DFT results

DFT-PBEsol predicts that monoclinic indium sulfide (C2/m) (+3% (001) biaxial strain) has a lowest q = 0 optical phonon frequency ν_opt (minus sign if imaginary) of 22.69 cm-1.
LDA (VWN) gives orthorhombic Al3NPAs (Imm2) an electron effective mass of 0.16 m₀.
DFT-HSE06 predicts that monoclinic strontium gallate (P2_1/m) has a calculated lowest direct band-gap energy E_dir of 5.038 eV.
PBEsol on HSE06 bands + spin-orbit coupling predicts that rhombohedral ZnGaAsS (R3m) has a hole mobility in the ab plane at room temperature of 390.9 cm2/V·s, a 300 K hole mobility along the crystallographic c axis of 53.11 cm2/V·s, a mean in-plane hole mobility at room temperature (plane of strain) of 390.9 cm2/V·s and an out-of-plane hole mobility at room temperature (normal to the strain plane) of 53.11 cm2/V·s.
DFT-PBEsol gives rhombohedral LaLiSTe (R-3m) (+1.5% (10-10) biaxial strain) a calculated band gap of 2.03 eV.
HSE06+D3(BJ) gives monoclinic V2Se5 (P2_1/m) a calculated band gap of 0.00 eV.
DFT-PBEsol predicts that FePd2Cu (P4/mmm) (-0.75% uniaxial strain along [001]) (remark: without LO-TO splitting) has a highest Γ-point phonon frequency of 258 cm-1.
PET-OMat-S (machine-learned potential) gives HfTiW (Imma) a bulk elastic modulus of 145 GPa.
N12 predicts that rhombohedral In2CoNiSb2 (R3m) (-0.5% (10-10) biaxial strain) has a density of states N(E) averaged over approximately E_F ± 0.2 eV of 0.363 states/eV per atom, a strain energy per atom of 0.517 meV per atom and a mean in-plane stress (negative in compression) of -0.800 GPa.
DFT-PBEsol gives TaMoCuPt (Pmmm) (remark: without LO-TO splitting) a highest Γ-point phonon frequency of 222 cm-1.
DFT-PBEsol gives tetragonal CaCu2P4 (I4/mmm) a volume of 17.6 Å^3/atom.
DD-r²SCANH gives trigonal lithium iodide (P-3m1) (+0.5% axial strain in the [1-100] direction) a calculated band gap of 6.68 eV. As measured, unstrained LiI (Fm-3m) has a band gap of 5.9 eV.
DFT-r2SCAN gives rhombohedral Cu2STe (R3m) a formation energy from the elements of -0.16 eV/atom.
DFT-PBEsol predicts that LiAg2Al (Fm-3m) has a calculated band gap of 0.00 eV.
DFT-r2SCAN gives tetragonal WPt2Al (P4/mmm) a volume of 14.8 Å^3/atom.
WC predicts that rhombohedral Na2SrPbCl6 (R3) has a formation energy from the elements of -1.93 eV/atom.